Computed values

When a vacancy–Lu defect pair (V_O–Lu_Hf) in monoclinic HfO2 (charge 0, spin 1/2, on the O site with 3 Hf at a mean 2.08 Å, about C1 symmetry, nucleus: Hf with 6 O at 2.04 to 2.23 Å, 3.44 Å from the atom with the most spin) is calculated with HSE06, the net spin on the atom (in its Voronoi cell) is 0.208 electrons, the net s spin on the atom (in its PAW sphere) is 0.003 electrons, the net p spin on the atom (in its PAW sphere) is 0.006 electrons and the net d spin on the atom (in its PAW sphere) is 0.090 electrons.
When substitutional Fe on the Si site in zinc-blende Si0.5Ge0.5 (F-43m) (an ordered alloy, charge 0, spin 2, about C3v symmetry, nucleus: Ge with 3 Si at 2.39 to 2.40 Å and 1 Fe at 2.47 Å, 2.47 Å from the atom with the most spin) is calculated with DD-PBE0 on HSE06 geometries, the net spin on the atom (in its Voronoi cell) is -0.024 electrons.
When a F–S defect pair (F_i–S_Si) in diamond cubic Si (Fd-3m) (charge 0, spin 1/2, about Cs symmetry, nucleus: F with 1 Si at 1.62 Å, part of the defect, 3.24 Å from the atom with the most spin) is calculated with DD-PBE0 on HSE06 geometries (remark: probably depends on the cell's size; sensitive to the k-mesh), the net spin on the atom (in its Voronoi cell) is 0.017 electrons.
We ran DD-PBE0 on HSE06 geometries on a N–N defect pair (N_O–N_O) in hexagonal La2O3 (charge +2, spin 1, on the O site with 6 La at a mean 2.73 Å and the O site with 4 La at a mean 2.39 Å, about Cs symmetry, nucleus: La with 6 O at 2.32 to 2.83 Å and 2 N at 2.61 to 2.93 Å, 2.93 Å from the atom with the most spin) and found that its net spin on the atom (in its Voronoi cell) is 0.033 electrons.
We ran r2SCAN on HSE06 geometries on vanadium (V, which isn't a vacancy) on Hf's site in HfSiO4 (I41/amd) (charge -2, spin 3/2, about C2v symmetry, nucleus: Si with 4 O at 1.60 to 1.64 Å, 3.73 Å from the atom with the most spin, mean of 2 alike) and found that its net spin on the atom (in its Voronoi cell) is 0.006 electrons.
We ran DD-PBE0 on HSE06 geometries on substitutional Pd on the Sn site in tetragonal rutile SnO2 (charge -1, spin 1/2, about C2h symmetry, nucleus: Pd with 6 O at 2.03 to 2.19 Å, part of the defect and with the most spin) and found that its net spin on the atom (in its Voronoi cell) is 0.653 electrons.
When Bi on Al's site in alpha-Al2O3 (R-3c) (charge +1, spin 1/2, about C3 symmetry, nucleus: Bi with 6 O at 2.08 to 2.22 Å, part of the defect and with the most spin) is calculated with DD-PBE0 on HSE06 geometries, the net spin on the atom (in its Voronoi cell) is 0.252 electrons.
We ran DD-PBE0 on HSE06 geometries on substitutional Mn on the Ti site in tetragonal SrTiO3 (I4/mcm) (charge -1, spin 2, about C1 symmetry, nucleus: Ti with 6 O at 1.80 to 2.05 Å, 3.89 Å from the atom with the most spin) (remark: some of the distortion may be the host's own) and found that its net spin on the atom (in its Voronoi cell) is 0.027 electrons.
We ran PBEsol on HSE06 geometries on B on Si's site next to Hf on Si's site in alpha-quartz SiO2 (P3221) (charge 0, spin 1/2, about C1 symmetry, nucleus: Si with 4 O at 1.60 to 1.65 Å, 3.02 Å from the atom with the most spin) and found that its net spin on the atom (in its Voronoi cell) is 0.001 electrons.
When substitutional vanadium on the Si site adjacent to substitutional Cl on the C site in 4H-SiC (4H polytype, charge +1, spin 3/2, on the quasi-cubic site of C and the quasi-cubic site of Si, about Cs symmetry, nucleus: Si with 4 C at 1.85 to 1.93 Å, 2.69 Å from the atom with the most spin) is calculated with r2SCAN on HSE06 geometries, the net spin on the atom (in its Voronoi cell) is 0.018 electrons.
We ran HSE06 on substitutional Cd on the Al site in 2H-AlN (charge +1, spin 1, about C1 symmetry, nucleus: Cd with 4 N at 2.08 to 2.23 Å, part of the defect, 2.2 Å from the atom with the most spin) and found that its net spin on the atom (in its Voronoi cell) is 0.100 electrons, its net s spin on the atom (in its PAW sphere) is -0.039 electrons, its net p spin on the atom (in its PAW sphere) is 0.069 electrons, its net d spin on the atom (in its PAW sphere) is 0.094 electrons and its net f spin on the atom (in its PAW sphere) is 0.007 electrons.
We ran HSE06 on substitutional Ni on the Ti site in rutile TiO2 (charge +2, spin 1, about Cs symmetry, nucleus: Ti with 6 O at 1.81 to 2.20 Å, 2.2 Å from the atom with the most spin) (remark: a lower, rearranged state exists; the ground state is unsure) and found that its net spin on the atom (in its Voronoi cell) is -0.030 electrons, its net s spin on the atom (in its PAW sphere) is -0.002 electrons, its net p spin on the atom (in its PAW sphere) is -0.005 electrons and its net d spin on the atom (in its PAW sphere) is -0.026 electrons.